First-principles data

* gas-phase reaction ZnMe(OMe) → ZnHMe + HCHO: transition-state theory on ωB97M(2)//PBE0-D3(BJ) (remark: not checked against measurements) log10 of the high-pressure rate constant in s⁻¹ (200 °C) -5.2, log10 of the high-pressure rate constant in s⁻¹ (300 °C) -2.0, log10 of the high-pressure rate constant in s⁻¹ (400 °C) 0.3
* gas-phase reaction SnH3(NEt2) → SnH4 + EtN=CHMe: transition-state theory on ωB97M(2)//PBE0-D3(BJ) (remark: not checked against measurements) log10 of the high-pressure rate constant in s⁻¹ (200 °C) -15.1, log10 of the high-pressure rate constant in s⁻¹ (300 °C) -10.1, log10 of the high-pressure rate constant in s⁻¹ (400 °C) -6.6
* the gas-phase reaction La(NEt2)3 → LaH(NEt2)2 + EtN=CHMe: transition-state theory on ωB97M(2)//PBE0-D3(BJ) (remark: not checked against measurements; the saddle lies below the separated products) log10 of the high-pressure rate constant in s⁻¹ (200 °C) 0.8, log10 of the high-pressure rate constant in s⁻¹ (300 °C) 4.3, log10 of the high-pressure rate constant in s⁻¹ (400 °C) 6.2
* gas-phase reaction Se(OiPr)2 → SeH(OiPr) + Me2CO: transition-state theory on r²SCAN-D4//PBE0-D3(BJ) (remark: not checked against measurements) log10 of the high-pressure rate constant in s⁻¹ (200 °C) -9.2, log10 of the high-pressure rate constant in s⁻¹ (300 °C) -5.2, log10 of the high-pressure rate constant in s⁻¹ (400 °C) -2.4
* gas-phase reaction W(NEtMe)6 → WH(NEtMe)5 + MeN=CHMe: transition-state theory on PBE0-D3(BJ) (remark: not checked against measurements) log10 of the high-pressure rate constant in s⁻¹ (200 °C) -14.2, log10 of the high-pressure rate constant in s⁻¹ (300 °C) -9.4, log10 of the high-pressure rate constant in s⁻¹ (400 °C) -6.1
* gas-phase reaction BMe2(NHEt) → BMe2(NH2) + C2H4: transition-state theory on ωB97M-V//PBE0-D3(BJ) (remark: not checked against measurements) log10 of the high-pressure rate constant in s⁻¹ (200 °C) -25.6, log10 of the high-pressure rate constant in s⁻¹ (300 °C) -18.8, log10 of the high-pressure rate constant in s⁻¹ (400 °C) -13.9
* gas-phase reaction Ge(NEt2)2 → GeH(NEt2) + EtN=CHMe: transition-state theory on CCSD(T)//PBE0-D3(BJ) (remark: not checked against measurements) log10 of the high-pressure rate constant in s⁻¹ (200 °C) -1.9, log10 of the high-pressure rate constant in s⁻¹ (300 °C) 0.8, log10 of the high-pressure rate constant in s⁻¹ (400 °C) 2.7
* gas-phase reaction GaH2(NH2) → GaH + NH3: transition-state theory on r²SCAN-D4//PBE0-D3(BJ) (remark: not checked against measurements) log10 of the high-pressure rate constant in s⁻¹ (200 °C) -13.4, log10 of the high-pressure rate constant in s⁻¹ (300 °C) -8.6, log10 of the high-pressure rate constant in s⁻¹ (400 °C) -5.3
* gas-phase reaction SeH(OtBu) → SeH(OH) + Me2C=CH2: transition-state theory on r²SCAN-D4//PBE0-D3(BJ) (remark: not checked against measurements) log10 of the high-pressure rate constant in s⁻¹ (200 °C) -6.9, log10 of the high-pressure rate constant in s⁻¹ (300 °C) -3.2, log10 of the high-pressure rate constant in s⁻¹ (400 °C) -0.7
* gas-phase reaction Zn(nPr)Cl → ZnHCl + propene: transition-state theory on r²SCAN-D4//PBE0-D3(BJ) (remark: not checked against measurements) log10 of the high-pressure rate constant in s⁻¹ (200 °C) -8.5, log10 of the high-pressure rate constant in s⁻¹ (300 °C) -4.7, log10 of the high-pressure rate constant in s⁻¹ (400 °C) -2.1
* gas-phase reaction Hf(NHMe)(NMe2)3 → HfH(NMe2)3 + HN=CH2: transition-state theory on CCSD(T)//PBE0-D3(BJ) (remark: not checked against measurements; the saddle lies below the separated products) log10 of the high-pressure rate constant in s⁻¹ (200 °C) -7.6, log10 of the high-pressure rate constant in s⁻¹ (300 °C) -4.1, log10 of the high-pressure rate constant in s⁻¹ (400 °C) -1.6
* gas-phase reaction BH2(NEt2) → BH + HNEt2: transition-state theory on ωB97M(2)//PBE0-D3(BJ) (remark: not checked against measurements; the saddle lies below the separated products; the program warned about an electronic state) log10 of the high-pressure rate constant in s⁻¹ (200 °C) -38.3, log10 of the high-pressure rate constant in s⁻¹ (300 °C) -28.5, log10 of the high-pressure rate constant in s⁻¹ (400 °C) -21.6